Simulation summary

| Crystal | Space group | System | Method | Result |
|---|---|---|---|---|
| Ge1 Si7 Sn4 | No. 6 | -3% isotropic strain within the (001) plane | PET-OMAD-S (machine-learned potential) | energy relative to the unstrained cell 19.50 meV/atom; mean in-plane stress, positive in tension -4.411 GPa |
| In5AlN6 (indium aluminum nitride) | No. 8 | +1.5% strain applied along the [100] axis | GFN1-xTB (tight binding) | energy relative to the unstrained cell 0.980 meV/atom; uniaxial stress, positive in tension 1.276 GPa |
| wurtzite GaAs | P63mc | -1.5% biaxial strain in the (0001) plane | GFN1-xTB (tight binding) | energy relative to the unstrained cell 4.285 meV/atom; mean in-plane stress, positive in tension -1.989 GPa |
| Ta2NbVO10 (tantalum niobium vanadium oxide) | No. 6 | uniaxial ε_[100] = +3%, ε⊥ = 0 | MACE-MPA-0 (machine-learned potential) | energy relative to the unstrained cell 5.877 meV/atom; uniaxial stress, positive in tension 3.928 GPa |
| Fe3Co2Mn | P-3m1 | +1% biaxial strain in the (10-10) plane | PET-OMat-S (machine-learned potential) | energy relative to the unstrained cell 2.450 meV/atom; mean in-plane stress, positive in tension 3.368 GPa |
| ZrO2 | P42/nmc | +1% uniaxial strain along [110] | PET-MAD-S 1.6 (machine-learned potential) | energy relative to the unstrained cell 1.462 meV/atom; uniaxial stress, positive in tension 4.116 GPa |
| sphalerite zinc telluride | - | -0.75% isotropic strain within the (001) plane | MACE-MPA-0 (machine-learned potential) | energy relative to the unstrained cell 0.582 meV/atom; mean in-plane stress, positive in tension -0.418 GPa |
| Ba2AgSb (barium silver antimonide) | No. 225 | -0.5% isotropic strain within the (110) plane | DFT-PBE | energy relative to the unstrained cell 0.383 meV/atom; mean in-plane stress, positive in tension -0.293 GPa |
| MgZn3O4 | I-42m | +2.4% biaxial strain in the (001) plane, other dimensions held | PET-OMAD-S (machine-learned potential) | energy relative to the unstrained cell 11.55 meV/atom; mean in-plane stress, positive in tension 6.218 GPa |
| Ge1 O4 Sn1 | - | two-dimensional (2D) nanosheet, uniaxial Δa/a0 = -1.6%, with a the shortest lattice vector | DFT-PBE | energy relative to the unstrained cell 2.962 meV/atom; uniaxial stress, positive in tension -2.059 N/m |
| MgZnO2 (magnesium zinc oxide) | No. 156 | +1.5% strain applied along the [0001] axis | DFT-PBEsol | energy relative to the unstrained cell 0.901 meV/atom; uniaxial stress, positive in tension 1.797 GPa |
| Pb4 S3 Se1 | No. 65 | +3% isotropic strain within the (001) plane | PET-OMat-S (machine-learned potential) | energy relative to the unstrained cell 13.11 meV/atom; mean in-plane stress, positive in tension 2.440 GPa |